First-principles data

MgAl2O4 spinel, interstitial iron atom (Fe_i) | HSE (remark: a lower state may be missing; this method missed its lab check on levels) | emission width at 300 K (hole capture at charge +1): 0.79 eV
cubic Ga7AlAs8 (space group F-43m, #216), barium incorporated on the aluminum sublattice (Ba_Al), ordered alloy | HSE (remark: not checked against measurements) | emission width at 300 K (electron capture at charge 0): 0.33 eV
Al2SbAs (space group P-4m2), C on Al's site, an ordered alloy | DD-RSH-CAM (remark: this method missed its lab check on levels) | emission width at 300 K (hole capture at charge 0): 0.23 eV
cubic Al8SbAs7 (space group F-43m, #216), cadmium incorporated on the aluminum sublattice (Cd_Al), ordered alloy, 16e Wyckoff site, mixed As3Sb1 coordination shell, average bond length 2.49 Å | HSE (remark: not checked against measurements) | emission width at 300 K (electron capture at charge 0): 0.25 eV
HfZrO4 (space group Cmmm, #65), rhenium incorporated on the hafnium sublattice (Re_Hf) | DD-RSH-CAM | emission width at 300 K (electron capture at charge +1): 0.75 eV
HfO2 (space group P42/nmc), Ag on Hf's site | DD-RSH-CAM | emission width at 300 K (electron capture at charge -2): 0.78 eV
monoclinic Al7BN8 (space group Cm, #8), interstitial platinum atom (Pt_i), ordered alloy | DD-RSH-CAM (remark: a lower state may be missing; this method missed its lab check on levels) | emission width at 300 K (electron capture at charge +1): 0.67 eV
rhombohedral BaTiO3, interstitial iron atom (Fe_i) | DD-RSH-CAM (remark: a lower state may be missing; a charge may not be stable; this method missed its lab check on levels) | emission width at 300 K (hole capture at charge +2): 0.84 eV
cubic MgZn7Se8 (space group F-43m, #216), interstitial ruthenium atom (Ru_i), ordered alloy | DD-RSH-CAM (remark: a lower state may be missing; this method missed its lab check on levels) | emission width at 300 K (electron capture at charge +2): 0.40 eV
monoclinic ZrO2 (space group P21/c, #14), chromium incorporated on the zirconium sublattice (Cr_Zr) | DD-RSH-CAM (remark: this method missed its lab check on levels) | emission width at 300 K (hole capture at charge -2): 0.91 eV
cubic GaAl3P4 (space group P-43m, #215), sodium incorporated on the aluminum sublattice (Na_Al), ordered alloy | HSE | emission width at 300 K (electron capture at charge -1): 0.33 eV
cubic InAl3As4 (space group P-43m, #215), boron incorporated on the arsenic sublattice (B_As), ordered alloy | DD-RSH-CAM (remark: not converged with the cell's size) | emission width at 300 K (electron capture at charge -1): 0.29 eV
tetragonal MgZnSe2 (space group P-4m2, #115), tantalum incorporated on the zinc sublattice (Ta_Zn), ordered alloy | DD-RSH-CAM | emission width at 300 K (electron capture at charge +2): 0.37 eV
2H-MoS2 (space group P63/mmc, #194), gold incorporated on the molybdenum sublattice (Au_Mo) | HSE | emission width at 300 K (hole capture at charge -1): 0.17 eV
zircon-type HfSiO4, tungsten incorporated on the silicon sublattice (W_Si) | HSE | emission width at 300 K (electron capture at charge +2): 0.85 eV
CdTe, antimony incorporated on the cadmium sublattice (Sb_Cd) | DD-RSH-CAM (remark: a lower state may be missing) | emission width at 300 K (hole capture at charge 0): 0.42 eV
wurtzite BeO (space group P63mc, #186), rhodium incorporated on the beryllium sublattice (Rh_Be) | DD-RSH-CAM | emission width at 300 K (hole capture at charge -1): 0.82 eV
sellaite (MgF2), bismuth incorporated on the magnesium sublattice (Bi_Mg) | HSE | emission width at 300 K (hole capture at charge 0): 0.82 eV
LiNbO3-type LiTaO3, platinum incorporated on the lithium sublattice (Pt_Li) | DD-RSH-CAM (remark: a charge may not be stable) | emission width at 300 K (hole capture at charge +2): 0.87 eV
tetragonal GeO2, beryllium incorporated on the germanium sublattice (Be_Ge) | HSE (remark: a charge may not be stable) | emission width at 300 K (electron capture at charge -1): 0.78 eV
Mg3CdTe4 (space group P-43m), Ni on Mg's site, an ordered alloy | HSE (remark: this method missed its lab check on levels) | emission width at 300 K (hole capture at charge -1): 0.25 eV
tetragonal InAlP2 (space group P-4m2, #115), silver incorporated on the indium sublattice (Ag_In) | HSE | emission width at 300 K (electron capture at charge -1): 0.24 eV
ZnSe, platinum incorporated on the zinc sublattice (Pt_Zn) | DD-RSH-CAM | emission width at 300 K (hole capture at charge -1): 0.29 eV
luzonite-type Ga3AlAs4, lead incorporated on the aluminum sublattice (Pb_Al), ordered alloy | HSE (remark: this method missed its lab check on levels) | emission width at 300 K (hole capture at charge 0): 0.24 eV
Si2CN4 (space group Aea2), Fe on Si's site | DD-RSH-CAM (remark: this method missed its lab check on levels) | emission width at 300 K (hole capture at charge -2): 0.75 eV